{"compound": "SrNiSi", "space_group": "P4/nmm", "system": "neutral vacancy on the Sr sublattice, 24-site supercell", "method": "rMS-RPBEl", "N(E) within ~0.4 eV of EF [states/eV per atom]": 0.699}